Computed values

formula  system  method  remark  result
a-In-Zn-O (cation ratio In:Zn = 2:1)  In atom (bonded to 6 O; 3.32 Å from the defect) at interstitial H (charge -1; as H on metal; nearest metals Zn at 1.7 Å, In at 1.9 Å, In at 2.7 Å, In at 3.1 Å and In at 3.2 Å)  DFT (r2SCAN)  such values missed their lab check, which had only other elements; a learned potential made the glass; usually not the lowest form at this charge  quadrupole coupling C_Q of ¹¹⁵In 250 MHz; field-gradient asymmetry η 0.71
a-In-Zn-O (cation ratio In:Zn = 5:1)  In atom (bonded to 5 O and 1 H; to 6 O without the defect; 1.90 Å from the defect) at an O vacancy holding one H (charge +1; as H on metal; the missing O was bonded to 2 In and 1 Zn; nearest metals Zn at 1.9 Å, In at 2.2 Å, In at 2.6 Å, Zn at 2.7 Å and In at 3.3 Å)  HSE06 on r²SCAN geometries  such values missed their lab check, which had only other elements; a learned potential made the glass; includes a lasting rearrangement of the glass  quadrupole coupling C_Q of ¹¹⁵In -197 MHz
amorphous mixed oxide of indium, gallium and zinc in the atomic proportions 3:1:1  In atom (neighbours O at 2.07, 2.07, 2.11, 2.19 and 2.22 Å; nearest metal Zn at 3.06 Å; 2.64 Å from the defect) at interstitial H (charge +1; as a hydroxyl; nearest metals In at 2.6 Å, Ga at 2.7 Å, In at 2.7 Å, In at 2.8 Å and In at 2.8 Å)  HSE06 on r²SCAN geometries  such values missed their lab check, which had only other elements; a learned potential made the glass  quadrupole coupling C_Q of ¹¹⁵In -190 MHz; field-gradient asymmetry η 0.20
a-In-Ga-O (cation ratio In:Ga = 2:1)  In atom (bonded to 6 O; 3.82 Å from the defect) at an O vacancy holding one H (charge +1; as H on metal; the missing O was bonded to 3 In and 1 Ga; nearest metals In at 2.2 Å, In at 2.2 Å, In at 2.2 Å, Ga at 2.3 Å and Ga at 4.0 Å)  HSE06 on r²SCAN geometries  such values missed their lab check, which had only other elements; a learned potential made the glass  quadrupole coupling C_Q of ¹¹⁵In 182 MHz
amorphous mixed oxide of indium, gallium and zinc in the atomic proportions 2:1:2  In atom (neighbours O at 2.16, 2.25, 2.31, 2.33 and 2.34 Å; H at 1.87 Å; nearest metal Zn at 2.88 Å; 1.87 Å from the defect) at an O vacancy holding one H (charge -1; as H on metal; the missing O was bonded to 1 In, 1 Ga and 1 Zn; nearest metals Ga at 1.8 Å, Zn at 1.9 Å, Zn at 2.5 Å, In at 2.7 Å and Ga at 3.6 Å)  HSE06 on r²SCAN geometries  such values missed their lab check, which had only other elements; a learned potential made the glass; it may ionize in a larger cell; metals trap two of the electrons, and in HSE06 such forms are almost never as stable as charge +1  quadrupole coupling C_Q of ¹¹⁵In -164 MHz; field-gradient asymmetry η 0.41
a-In-Ga-O (cation ratio In:Ga = 3:1)  In atom (bonded to 6 O; 2.60 Å from the defect) at interstitial H (charge +1; as a hydroxyl; nearest metals Ga at 2.5 Å, In at 2.5 Å, In at 2.6 Å, In at 2.6 Å and In at 3.1 Å)  HSE06 on r²SCAN geometries  such values missed their lab check, which had only other elements; a learned potential made the glass  quadrupole coupling C_Q of ¹¹⁵In -223 MHz
amorphous mixed oxide of indium, gallium and zinc in the atomic proportions 3:2:1  In atom (bonded to 6 O and 1 H; to 6 O without the defect; 2.43 Å from the defect) at an O vacancy holding two H (charge 0; as two H on metals; the missing O was bonded to 2 In and 1 Ga; nearest metals Ga at 2.0 Å, In at 2.0 Å, In at 2.2 Å, Ga at 3.2 Å and Ga at 3.4 Å)  LAK on r²SCAN geometries  such values missed their lab check, which had only other elements; a learned potential made the glass  quadrupole coupling C_Q of ¹¹⁵In -273 MHz
amorphous mixed oxide of indium, gallium and zinc in the atomic proportions 10:1:1  In atom (bonded to 6 O; to 5 O without the defect; 2.54 Å from the defect) at interstitial H (charge +1; as a hydroxyl; nearest metals In at 2.5 Å, In at 2.6 Å, In at 2.6 Å, In at 2.8 Å and In at 3.1 Å)  LAK on r²SCAN geometries  such values missed their lab check, which had only other elements; a learned potential made the glass; includes a lasting rearrangement of the glass; the sign means little, as η is near 1  quadrupole coupling C_Q of ¹¹⁵In 136 MHz
a-In2O3  In atom (bonded to 5 O; 2.22 Å from the defect) at an O vacancy (charge +2; the missing O was bonded to 3 In; nearest metals In at 2.2 Å, In at 2.3 Å, In at 2.4 Å, In at 3.1 Å and In at 3.2 Å)  DFT (r2SCAN)  such values missed their lab check, which had only other elements; a learned potential made the glass  quadrupole coupling C_Q of ¹¹⁵In -182 MHz; field-gradient asymmetry η 0.74
a-In-Ga-O (cation ratio In:Ga = 1:2)  In atom (neighbours O at 2.05, 2.11, 2.18 and 2.23 Å; H at 1.71 Å; nearest metal Ga at 3.21 Å; 1.71 Å from the defect) at an O vacancy holding one H (charge -1; as H on metal; the missing O was bonded to 2 In and 1 Ga; nearest metals In at 1.6 Å, Ga at 1.8 Å, In at 2.5 Å, Ga at 3.1 Å and Ga at 3.3 Å)  LAK on r²SCAN geometries  such values missed their lab check, which had only other elements; a learned potential made the glass; metals trap two of the electrons, and in HSE06 such forms are almost never as stable as charge +1  quadrupole coupling C_Q of ¹¹⁵In -356 MHz; field-gradient asymmetry η 0.30
amorphous In-Ga-Zn oxide (In:Ga:Zn = 2:3:1)  In atom (bonded to 6 O; 3.66 Å from the defect) at an O vacancy holding one H (charge -1; as H on metal; the missing O was bonded to 2 In, 1 Ga and 1 Zn; nearest metals In at 1.7 Å, Zn at 2.2 Å, Ga at 2.3 Å, In at 3.1 Å and Ga at 3.4 Å)  DFT (r2SCAN)  such values missed their lab check, which had only other elements; a learned potential made the glass; it may ionize in a larger cell; metals trap two of the electrons, and in HSE06 such forms are almost never as stable as charge +1; the sign means little, as η is near 1  quadrupole coupling C_Q of ¹¹⁵In -127 MHz; field-gradient asymmetry η 0.98
amorphous In-Zn oxide (In:Zn = 1:5)  In atom (bonded to 5 O; 3.06 Å from the defect) at interstitial H (charge -1; as H on metal; nearest metals Zn at 1.7 Å, Zn at 1.7 Å, Zn at 2.1 Å, Zn at 2.6 Å and In at 3.1 Å)  DFT (r2SCAN)  such values missed their lab check, which had only other elements; a learned potential made the glass; usually not the lowest form at this charge  quadrupole coupling C_Q of ¹¹⁵In -252 MHz; field-gradient asymmetry η 0.58
a-In-Zn-O (cation ratio In:Zn = 1:1)  In atom (bonded to 6 O at 2.14 to 2.53 Å), defect-free, quenched sample 7  r²SCAN with semicore states  such values missed their lab check, which had only other elements; a learned potential made the glass  quadrupole coupling C_Q of ¹¹⁵In 252 MHz
a-In-Ga-O (cation ratio In:Ga = 1:1)  In atom (bonded to 5 O; 2.67 Å from the defect) at an O vacancy holding one H (charge -1; as H on metal; the missing O was bonded to 2 In and 2 Ga; nearest metals Ga at 2.3 Å, In at 2.3 Å, Ga at 2.5 Å, In at 2.7 Å and Ga at 2.8 Å)  DFT (r2SCAN)  such values missed their lab check, which had only other elements; a learned potential made the glass; it may ionize in a larger cell; metals trap two of the electrons, and in HSE06 such forms are almost never as stable as charge +1  quadrupole coupling C_Q of ¹¹⁵In 320 MHz; field-gradient asymmetry η 0.47
amorphous In-Zn oxide (In:Zn = 1:2)  In atom (bonded to 5 O and 1 H; to 6 O without the defect; 2.02 Å from the defect) at interstitial H (charge -1; as H on metal; nearest metals Zn at 1.8 Å, In at 2.0 Å, In at 2.1 Å, Zn at 2.9 Å and Zn at 2.9 Å)  HSE06 on r²SCAN geometries  such values missed their lab check, which had only other elements; a learned potential made the glass; usually not the lowest form at this charge; includes a lasting rearrangement of the glass  quadrupole coupling C_Q of ¹¹⁵In -193 MHz
a-In-Zn-O (cation ratio In:Zn = 1:3)  In atom (bonded to 5 O; 2.96 Å from the defect) at interstitial H (charge +1; as a hydroxyl; nearest metals Zn at 2.4 Å, Zn at 2.4 Å, Zn at 2.5 Å, Zn at 2.5 Å and In at 3.0 Å)  HSE06 on r²SCAN geometries  such values missed their lab check, which had only other elements; a learned potential made the glass; includes a lasting rearrangement of the glass  quadrupole coupling C_Q of ¹¹⁵In -292 MHz